Calculated properties

ordered Mg$_{0.5}$Zn$_{0.5}$O in P6$_3$mc, neutral oxygen monovacancy ($\mathrm{V_{O}}$) (next to 1 Mg and 3 Zn), 32-atom supercell, elemental reference states / r2SCAN+D3(BJ) / E$_f$: 4.81 eV
RuFeCoGa in F-43m, Zn substituting for Co, 25% Zn / rSCAN / D(E) averaged from about 0.4 eV below to about 0.4 eV above E$_F$: 0.365 states/eV per atom / spin polarisation of the electronic states near the Fermi level: 1.28 % / net spin magnetic moment per cell: 17.73 Bohr magnetons / max. atomic spin moment m$_s$: 3.032 Bohr magnetons
lanthanum diselenide (LaSe$_2$) in Immm, (100) slab, t$_{film}$ = 4.3 Å / r2SCAN / ionisation energy: 5.21 eV
beta-tridymite SiO2 in P63/mmc / LAK (remark: doubtful: it includes the strain energy of another functional's geometry) / formation enthalpy: -3.04 eV per atom; vs expt.: SiO2 (phase not stated): formation enthalpy = -910.9 kJ/mol, or -3.147 eV/atom (298 K)